## orthorhombic Mg₃Au₂Cu [Cmmm], same cell size and shape as Mg₃Ir₂Cu
vdW-DF-cx results
calculated bandgap: 0.00 eV

## orthorhombic LaHfNi₂ [Amm2]
HSE06 results
calculated bandgap: 0.00 eV

## CaAgN [P42/mmc]
r2SCAN results
calculated bandgap: 0.60 eV

## rhombohedral SrAlGaB₂O₇ [R3], (0001) biaxial strain, ε = +1.5%
r2SCAN0 results
calculated bandgap: 7.16 eV